Calculated properties

When orthorhombic WAlO4(100) (space group Cmmm) (6.3 Å thick film) is calculated with DFT (r2SCAN), the average DOS within approximately ±0.2 eV of the Fermi level is 0.133 states/eV per atom.
We ran DFT (r2SCAN) on an O(C) center in tetragonal HfZr2CN2 (space group I4/mmm) (1 out of 5) and found that its average DOS within approximately ±0.4 eV of the Fermi level is 0.293 states/eV per atom.
We ran hybrid DFT (HSE06) on orthorhombic Zr2Nb2BiSb (space group Cmcm) and found that its volume is 21.4 Å³/atom.
When Fe substituting for Rh in BaRh2P2 (space group I4/mmm) (1 in 10) is calculated with DFT (r2SCAN), the unit cell dimension a is 3.923 Å, the c-axis lattice parameter is 12.76 Å, the average distance from the dopant site to its 4 nearest neighbors is 2.218 Å and the volume change per atom is -1.014 %.
We ran PBEsol+DMFT on tetragonal LaMn2Al2C (space group P4/mmm) and found that its max. long-lived d moment (PM state) is 1.104 μB and its instantaneous d-shell moment (maximum over sites) is 2.202 μB.
When a Cd(In) center (next to 2 Ga and 10 In) in monoclinic In6Ga (space group C2/m) (1 out of 24) is calculated with DFT (PBEsol), the average DOS within approximately ±0.4 eV of the Fermi level is 0.406 states/eV per atom.
When a thin film exposing the (10-10) face of Sc3Ru2NiSn3 (with a thickness of about 13 Å, orientation given in the ordered crystal's own axes) is calculated with hybrid DFT (HSE06), the computed band gap is 0.00 eV.
When orthorhombic Cd3Zn2SeTe4(010) (space group Imm2) (6.6 Å thick film) is calculated with HISS, the computed lowest direct bandgap is 2.284 eV.
We ran DFT (PBEsol) on trigonal Sc2Hf3N4 (space group P-3m1) and found that its computed band gap is 0.00 eV.
We ran DFT (r2SCAN) on monoclinic ThTlTe2Br(010) (space group P2_1/m) (8.9 Å thick film) and found that its mean distance to the closest neighbouring atom is 2.935 Å, its film thickness measured between the outermost atomic centers is 10.55 Å and its shortest interatomic distance d_min is 2.751 Å.
When orthorhombic Ca3Cu2Ga9 (space group Immm) is calculated with SevenNet-l3i5 (machine-learned potential), the bulk modulus K is 52 GPa.
When an Ag(Hg) center (site 2 of 2) in trigonal MgHgZnS3 (space group P3m1) (1 out of 6) is calculated with r2SCAN+D3(BJ) (remark: doubtful: the moment doesn't fit the electron count, so bands are partly filled on this k-mesh), the computed max. energy gap near EF is 1.235 eV and the computed E_LUMO − E_HOMO is 0.000 eV.